Calculated properties

With r²SCAN+rVV10, we obtain for a free-standing Hf0.5Zr0.5O2 slab (parent phase: monoclinic P21/c, orientation: (111), cation layers: 6) (Hf/Zr alternating plane by plane, clean surfaces, 2 substitutional Y at Hf sites with 1 O vacancy in a 49 Å² lateral cell, dopants in the second cation layer from the surface) (remark: not checked against measurements; the k-mesh can miss a band edge) an ionization potential (IP) at the face nearest the dopants of 6.36 eV, a far-side ionization potential (IP) of 7.17 eV, a dopant-side electron affinity of 2.55 eV, an electron affinity Eea of the film face away from the dopants of 3.37 eV and a calculated band gap Eg (counting any surface states) of 3.80 eV.

Calculations on one Co atom inserted into a silicon-rich a-SiN:H network containing 13% hydrogen (EF at midgap) with HSE06 on r²SCAN geometries (remark: not checked against measurements; the glass is a bond-switching model; no lower charge was tried; this method may prefer other sites) yield a charge state with the lowest formation energy of -1 e.

With LAK on r²SCAN geometries, we obtain for an O atom (bonded to 2 In, 1 Ga and 1 Zn at 1.93 to 2.34 Å) in amorphous 3:1:1 indium-gallium-zinc oxide (quenched sample no. 7, free of defects) (remark: such values missed their lab check; a learned potential made the glass) a ¹⁷O quadrupolar coupling constant C_Q of 2.31 MHz.

Calculations on a titanium–beryllium defect pair (TiSi–BeSi) in 4H-SiC [P6_3mc, No. 186] (at the h site of Si and the k site of Si, spin moment 1 μB in charge state -1 and 0 μB in charge state -2) with HISS (remark: this method missed its lab check) yield a (-2/-1) defect level above the top of the valence band of 1.38 eV and a (-2/-1) defect level below the bottom of the conduction band of 2.30 eV.

Calculations on the Ruddlesden-Popper phase Sr4Ti3O10 with 1 K-for-Sr and 1 Ta-for-Ti substitutions per 2 formula units (stress-free C2 structure, lowest-energy arrangement identified) with HSE06 on r²SCAN+rVV10 geometries (remark: not checked against measurements) yield a calculated band gap Eg of 3.37 eV.

With r²SCAN on r²SCAN+rVV10 geometries, we obtain for a C atom (bonded to H, 2 C and Ru, and to Ti of the surface) of intact adsorbed RuCp2 on clean (001) face of TiSi2 in the C54 structure (0.64 nm⁻² coverage) (remark: the thin slab distorts; the surface is metastable, as it has a lower form; partly dissociated, with a bond stretched by over 18%; a bond of the surface opens) a Bader charge on C in the ground state of -0.32 e, a q_Bader(C) with the core hole (hole charge included) of -1.20 e and an extra electrons in the adsorbate's Bader volumes with the core hole relative to the ground state (overestimate of charge transfer) of 0.73.

Calculations on the band of the bend of OH bonded to Si (mixed with the Si-O stretch of OH bonded to Si; motion of the slab's own bonds; 5 modes per cell) at the reacting site after the step Zr-O-H* + HfCl4 → Zr-O-HfCl3* + HCl (earlier: ZrCl4 binds at O-H and loses Cl as HCl, then H2O replaces the grafted group's Cl with OH, releasing HCl (three times)) on SiO2(101) (α-cristobalite, 4.9 single silanols/nm²) (cell area 1.6 nm²) with r²SCAN+rVV10 (remark: such values missed their lab check in r2SCAN+rVV10; the product may have lower forms) yield a lowest harmonic frequency in the band of 864 cm^-1, a harmonic wavenumber of the highest mode in the band of 930 cm^-1, a harmonic vibrational frequency for an electric field normal to the surface of 910 cm^-1 and an IR frequency in the harmonic approximation, with the E-field along the surface of 905 cm^-1.

Calculations on a niobium–magnesium defect pair (NbZr–MgZr) in monoclinic ZrO2 [P2_1/c, No. 14] (charge -2, spin 1/2, about C1 symmetry, nucleus: Mg with 6 O at 2.04 to 2.28 Å, part of the defect, 3.16 Å from the atom with the most spin) with HSE06 yield a ²⁵Mg quadrupolar coupling constant CQ of 3.54 MHz, an EFG asymmetry parameter η of 0.26, a local spin population from Voronoi analysis of 0.001 electrons and a local s-channel spin population (PAW-sphere projection) of 0.001 electrons.

With r²SCAN+rVV10, we obtain for hexafluorobutadiene adsorbed on bare In0.5Ga0.5As(110) (associative (non-dissociative) adsorption at 0.69 nm⁻²) (remark: the alloy is an ordered stand-in) a surface deformation energy of 1.12 eV, an adsorbate contribution to the deformation energy of 4.13 eV, an adsorbate-slab interaction energy, excluding deformation energies of -6.51 eV and a non-local van der Waals contribution to the adsorption energy of -0.42 eV.

Calculations on the etch step *SbH2 + *SbH → *Sb + SbH3(g) (SbH3 forming from SbH2 and a neighbouring SbH; once the site has reacted with 3 HBr) on clean GaSb(110) surface (1.58 nm² surface cell) with rev-vdW-DF2//r²SCAN+rVV10 (remark: not checked against measurements; other bonds change too; the initial surface may have a lower form) yield a reaction energy ΔE with the products at infinite separation of 1.41 eV, a reaction energy (to the separated products, at the best site found) of 0.60 eV and an energy change to the adsorbed products prior to desorption of 0.90 eV.

With r²SCAN on r²SCAN+rVV10 geometries, we obtain for Gd_Ga at the 180° (21-30) domain wall in wurtzite GaN (IDB* domain wall, kink-to-kink distance 2½ cells, step carried by the kinks already present, charge state q = 0, planar defect density of 1 per 87 Å² of wall) (remark: not checked against measurements) a barrier to the wall stepping through the defect in the more favorable direction of 0.845 eV, an Eb (wall step through the defect, harder direction) of 0.863 eV, an overall DW propagation barrier across the defect site (easier direction) of 1.262 eV, a highest overall energy barrier for domain-wall motion past the defect in the harder direction of 1.354 eV and an energy barrier for moving the defect-free domain wall over the same wall area of 1.135 eV.

Calculations on vacancy-mediated migration of iron in ZrB2 [P6/mmm, No. 191] (substitutional on the Zr site, paired with V_Zr) with RPBE on r²SCAN geometries (remark: the same calculation in r2SCAN missed its lab check; may not be converged with the cell's size) yield a Q at fixed vacancy concentration of 4.51 eV.

With DD-PBE0 on HSE06 geometries, we obtain for a nitrogen–gallium defect pair (NAs–GaAs) in ZB GaAs (charge -1, spin 1/2, about C1 symmetry, nucleus: As with 4 Ga at 2.46 to 2.51 Å, 3.88 Å from the atom with the most spin) (remark: the isotropic part lacks core polarization) a Fermi contact hyperfine constant of ⁷⁵As of 39.6 MHz and an axial hyperfine interaction parameter b for ⁷⁵As (where A∥ = a + 2b) of 20.5 MHz.

With transition-state theory with Eckart tunneling on r²SCAN-D4//ωB97X-D3(BJ), we obtain for the gas-phase oxidative addition WCp2 + SiH2Cl2 → WH(SiHCl2)Cp2 (remark: the same calculation in ωB97M-V missed its lab check on rates; part of the path wasn't followed, so the barrier may be higher; needs a change of spin, so may be far slower; overstated, as the saddle lies below the reactants; may be far slower at low pressure; strong spin-orbit coupling is left out) a base-10 logarithm of the bimolecular rate constant in cm³ molecule⁻¹ s⁻¹ for the triplet path at 100 °C in the high-pressure limit of -14.0, a base-10 logarithm of the bimolecular rate constant in cm³ molecule⁻¹ s⁻¹ for the triplet path at 200 °C in the high-pressure limit of -14.2, a base-10 logarithm of the bimolecular rate constant in cm³ molecule⁻¹ s⁻¹ for the triplet path at 300 °C in the high-pressure limit of -14.3 and a base-10 logarithm of the bimolecular rate constant in cm³ molecule⁻¹ s⁻¹ for the triplet path at 400 °C in the high-pressure limit of -14.3.

Calculations on gaseous Si(OMe)4 (name: tetramethoxysilane) with G0W0@ωB97X-D3(BJ)//ωB97X-D3(BJ) yield a binding energy of occupied level 7, counted from the highest, with levels of like energy grouped of 15.1 eV, a binding energy of occupied level 8, counted from the highest, with levels of like energy grouped of 15.3 eV, a binding energy of occupied level 9, counted from the highest, with levels of like energy grouped of 15.6 eV, a binding energy of occupied level 10, counted from the highest, with levels of like energy grouped of 15.9 eV, a binding energy of occupied level 11, counted from the highest, with levels of like energy grouped of 16.7 eV and a binding energy of occupied level 12, counted from the highest, with levels of like energy grouped of 18.2 eV.

Calculations on Al(CH3)2Cl* on Al/Ni-terminated NiAl(110) bearing 2.4 pre-adsorbed 1-dimethylamino-2-propoxide (dmap) ligands per nm² (1.64 nm² cell, dmap: 1-dimethylamino-2-propoxide) with rev-vdW-DF2 (remark: the layer has a lower arrangement that the search missed) yield a net atoms-in-molecules (AIM) charge of the adsorbate of -0.28 e, an adsorbate-induced work function change of 0.47 eV and a highest-frequency harmonic mode of the adsorbate of 2992 cm^-1.